First-principles data

At the PET-OMat, by classical dynamics level, Heusler Co2MnSi (Fm-3m) (element: Co, temperature: 1200, vacancies: 2) (remark: an upper limit) shows a log10 of Co's tracer diffusion coefficient (or its upper limit) at 1200 K with 2% of its sites empty, in dynamics under a universal potential of -8.43 cm²/s.